| Compound | Space group | System | Functional | Remark | Result |
|---|---|---|---|---|---|
| trigonal HgZn₃S₃Se | P3m1 | - | Stillinger-Weber (force field) | - | shear modulus (Hill average) 30.14 GPa; Young's modulus (Hill average) 80.56 GPa; elastic constant C11 120.8 GPa; elastic constant C12 61.18 GPa; elastic constant C13 59.87 GPa; elastic constant C33 136.1 GPa |
| rhombohedral NiZn | R3̄m | CuPt-type input structure | MACE-MPA-0 (machine-learned potential) | - | energy relative to the CsCl type structure 100.0 meV/atom |
| orthorhombic Nb₂WMoSe₈ | Pmm2 | (010) plane strained biaxially by +1% | GFN1-xTB (tight binding) | - | volume 18.9 Å³ per atom |
| MgPbO2 | P4mm | at 3 GPa | PBEsol | - | volume 15.3 Å³ per atom |
| rhombohedral MgMn₈O₁₃ | R3̄ | - | PBE+U | - | lattice constant a 7.919 Å; lattice constant c 13.74 Å |
| hexagonal ZrCrN₂ | P6̄m2 | - | PBE | doubtful | density of states within about 0.2 eV of the Fermi level 0.452 states/eV per atom |
| rock-salt zinc(II) oxide | - | [110]–[001] shear strain: +3% | r2SCAN | - | energy relative to the unstrained cell 2.731 meV/atom; shear stress 2.840 GPa |
| trigonal Sn₂S₃Se | P3m1 | - | HSE06@PBE | - | calculated band gap 1.44 eV |
| monoclinic In₄As₃Sb | Cm | - | PBEsol | - | formation energy -0.14 eV per atom |
| hexagonal OsBC | P6̄m2 | - | r2SCAN | - | density of states within about 0.2 eV of the Fermi level 0.640 states/eV per atom; mean Fermi velocity 5.541 10⁵ m/s |
| tetragonal Zn₆S₅Se | P4̄m2 | +4.5% uniaxial strain parallel to [110] | PBEsol | - | energy relative to the unstrained cell 7.386 meV/atom; uniaxial stress, positive in tension 2.810 GPa |
| Bi₃SbTe₆ | - | ultrathin sheet, uniaxially strained by -2.4% along a shortest lattice vector | HSE06@PBE | - | ionization energy 5.42 eV |